DFT results

- orthorhombic TaIrGe (space group Pnma): OFR2 (remark: doubtful: it includes the strain energy of another functional's geometry) formation energy -0.45 eV per atom
- hexagonal Ta4AuC2P (space group P-6m2), neutral Au on the Ta site (Au(Ta)) (site 1 of 2), 32-atom cell: r2SCAN mean outward shift of the defect site's first shell of neighbours 0.142 Å, largest shift of a host atom 0.195 Å
- orthorhombic CrPdAs (space group Pnma), (0 0 1) face, 3.8 Å film: HSE06 magnetic moment 1.35 μB per atom
- UFe2Si2 (space group I4/mmm), (100) surface, 7.8 Å film: PBEsol (remark: doubtful) surface energy 2.56 J/m²
- cubic Sr2HfAlO6 (space group Fm-3m), Zr replacing Sr (Zr(Sr)), 1 in 8: MS-B86bl density of states within about 0.4 eV of the Fermi level 0.412 states/eV per atom
- trigonal Y3Ag2Al (space group P-3m1), (10-10) face, 17.5 Å film: HSE06 (remark: doubtful: it includes the strain energy of another functional's geometry) surface energy 1.13 J/m²
- Zr2Ti5NiSi8 (space group Pm), neutral Si vacancy (site 3 of 8), 32-atom cell: GAM density of states within about 0.4 eV of the Fermi level 0.591 states/eV per atom
- triclinic Ga5AlPSb5 (space group P1), neutral P on the Ga site (P(Ga)) (site 3 of 5), 24-atom cell, from the pure elements: HSE06 (remark: doubtful: it includes the strain energy of another functional's geometry) formation energy 2.25 eV
- Th3P4-type Pa3As4, Si replacing As (Si(As)), 1 in 16: PBEsol substitution energy 1.14 eV
- hexagonal CaAuP (space group P63/mmc), (11-20) face, 6.3 Å film: AM05 ionization energy 3.87 eV
- MnAu8Cu2, thin (110)-oriented layer, about 8 Å thick (on the ordered crystal's own axes), with Pd for the outermost Au: HSE06 magnetic moment 0.43 μB per atom
- orthorhombic ZrRh2 (space group Pnma), (1 0 0) face, 8.3 Å film: PBEsol density of states within about 0.2 eV of the Fermi level 0.820 states/eV per atom